DFT results

Q: What does HSE06 give for a thin (110)-oriented layer of ZrTiCu (about 9 Å thick, with Au for the outermost Cu)?
A: The net magnetization is 0.40 Bohr magnetons per atom.

Q: What does r2SCAN give for the (11-20) surface of TiAuAl (P63/mmc) (6.6 Å film)?
A: The mean nearest-neighbour distance is 2.681 Å, the geometric slab thickness excluding atomic radii is 4.736 Å and the shortest interatomic distance is 2.552 Å.

Task: estimate the r2SCAN result for Ta4Rh5In(101) surface (P4/mmm) (8.5 Å film).
Answer: electron work function 4.14 eV

Task: estimate the MACE-MPA-0 (machine-learned potential) result for a neutral vacancy on the O sublattice (VO) in SrTeO4 (I41/a) (24-atom cell, from the pure elements).
Answer: defect formation energy 1.17 eV

Q: What does optB88-vdW give for a neutral vacancy on the Ag sublattice (VAg) (site 1 of 2) in Ag4Zn3 (I4/mmm) (35-atom cell, Zn-rich) (remark: doubtful: it includes the strain energy of another functional's geometry)?
A: The defect formation energy is 0.60 eV.

Q: What does MACE-MPA-0 (machine-learned potential) give for Sr5CaZn4Ga2 (P3m1)?
A: The vt (polycrystal) is 2.190 km s⁻¹ and the θD from elastic constants is 233.4 K.

Task: estimate the r2SCAN+SOC result for neutral H at an interstitial site (H_i) in Sc2HfS4 (Cmmm) (28-atom cell).
Answer: DOS near EF (about ±0.4 eV) 0.384 states/eV per atom

Q: What does SCAN give for a Te-for-Cl substitution (TeCl) in Na3InCl6 (R-3) (1 in 18)?
A: The net spin magnetization integrated over the cell is 1 μ_B and the max. atomic spin moment ms is 0.478 μ_B.

Task: estimate the HSE06 result for a Li-for-Zn substitution (LiZn) in ZnMn3O7 (R-3) (1 in 4) (remark: not the ground state).
Answer: calculated largest energy gap near the Fermi level 2.916 eV, calculated HOMO-LUMO gap 0.189 eV, net spin magnetization integrated over the cell 35 μ_B and max. atomic spin moment ms 2.995 μ_B

Q: What does PBEsol give for K2PbSeTe (P21/m)?
A: The bulk elastic modulus is 14 GPa.

Q: What does HISS give for a N-for-P substitution (NP) (site 3 of 3) in In5GaP3As3 (Pmm2) (1 in 6)?
A: The calculated largest energy gap near the Fermi level is 0.977 eV and the calculated HOMO-LUMO gap is 0.977 eV.

Q: What does HISS give for Li3NdBi2 (P-3m1)?
A: The calculated band-gap energy is 0.00 eV.

Task: estimate the r2SCAN result for Bi2GeO5 (Cmc21).
Answer: energy at which optical absorption first reaches 10 per micrometre 4.355 eV, R at 589 nm 15.58 %, refractive index at 589 nm 2.304, extinction coefficient k at 589 nm 0.000, refractive index at 193 nm 2.177 and extinction coefficient k at 193 nm 1.151

Task: estimate the LDA result for the (10-11) surface of Pt2NiIn4 (R-3m) (3.6 Å film).
Answer: electron work function 4.25 eV

Task: estimate the r2SCAN result for N substituting for S (next to 1 Hg and 3 Zn) in HgZnSSe (Cm) (1 in 9).
Answer: substitution energy 3.35 eV

Task: estimate the r2SCAN+D3(BJ) result for TiNb2Ru3 (P-3m1).
Answer: DOS near EF (about ±0.2 eV) 1.220 states/eV per atom

Q: What does HSE06 give for LuMn2Ge2 (I4/mmm)?
A: The calculated band-gap energy is 0.00 eV.

Q: What does LDA give for Ti2TaW2Mo4(100) surface (C2/m) (19.1 Å film)?
A: The electron work function is 4.07 eV.

Task: estimate the HSE06 result for a neutral Mg vacancy in MgNbGa2 (P4/mmm) (32-atom cell, from the pure elements) (remark: doubtful: it includes the strain energy of another functional's geometry).
Answer: defect formation energy 0.44 eV

Q: What does PET-OMat-S (machine-learned potential) give for the (101) surface of Ca5Pd4Ag (P4/mmm) (3.4 Å film)?
A: The surface energy per unit area is 0.83 J m⁻².

Q: What does HSE12 give for a neutral S interstitial in Y3SeS2 (P-3m1) (24-atom cell)?
A: The DOS near EF (about ±0.4 eV) is 0.343 states/eV per atom.

Task: estimate the r2SCAN+D4 result for Al2PAs (P21/m).
Answer: harmonic mean of the directional hole effective masses 0.210 mₑ

Q: What does HSE06 give for Ni7Cu2(11-20) surface (P-31m) (8.5 Å film) (remark: doubtful: it includes the strain energy of another functional's geometry)?
A: The surface energy per unit area is 1.33 J m⁻².

Q: What does r2SCAN+SOC give for the (001) surface of Ti5Mo (P-1) (19.8 Å film)?
A: The DOS near EF (about ±0.2 eV) is 1.324 states/eV per atom.

Q: What does r2SCAN+rVV10 give for NaLiReI6 (P312) (remark: not the ground state)?
A: The enthalpy of formation is -0.91 eV/atom.

Q: What does r2SCAN give for a Re-for-Ni substitution (ReNi) in L12 Ni3Fe (1 in 24)?
A: The substitution energy is 1.37 eV.

Q: What does PBEsol give for a thin (11-20)-oriented layer of Ti2SnN (about 8 Å thick (on the ordered crystal's own axes), with Si for the outermost Sn)?
A: The DOS near EF (about ±0.2 eV) is 0.629 states/eV per atom, the electron spin polarization in an energy window around EF is -3.18 % and the max. atomic spin moment ms is 0.074 μ_B.

Q: What does rigid-ion Morse (force field) give for BaSrCa2Zr2Ti2O12 (R3m) (remark: doubtful: the cell and its end members may not have kept one structure)?
A: The energy relative to the composition-weighted average of BaSr3Zr2Ti2O12 and BaCa3Zr2Ti2O12 in their R3m forms is 3.440 meV atom⁻¹.

Q: What does r2SCAN+D3(BJ)+SOC give for a neutral Hg-on-Cd antisite in CdHg3S2Te2 (R3m) (32-atom cell, from the pure elements) (remark: doubtful: it includes the strain energy of another functional's geometry)?
A: The defect formation energy is 0.62 eV.

Q: What does PBEsol give for a neutral Bi-on-Sb antisite in BiSbAs2 (Pm) (32-atom cell)?
A: The DOS near EF (about ±0.4 eV) is 0.178 states/eV per atom.

Task: estimate the HSE06 result for RbC(010) surface (Pnma) (7.0 Å film).
Answer: E_vac − E_CBM 0.82 eV

Task: estimate the PBEsol result for F substituting for O (site 7 of 7) in La2Zr2GeO9 (C2/m) (1 in 18).
Answer: calculated largest energy gap near the Fermi level 3.824 eV and calculated HOMO-LUMO gap 0.000 eV